According to r2SCAN, ScMgPdPt [F-43m] has an ε′(633 nm) of -9.0 and an imaginary permittivity ε″ at 633 nm of 8.1.
At the r2SCAN level, Ag<sub>4</sub>ZnGa [No. 25] shows an ε′(633 nm) of -18 and an imaginary permittivity ε″ at 633 nm of 15.
At the r2SCAN level, Cu<sub>3</sub>Au<sub>2</sub>Ga [No. 65] shows an ε′(633 nm) of -14 and an imaginary permittivity ε″ at 633 nm of 7.0.
At the r²SCAN+rVV10 level, Ta<sub>2</sub>CSe<sub>2</sub> [No. 166] shows an ε′(633 nm) of 6.6 and an imaginary permittivity ε″ at 633 nm of 7.3.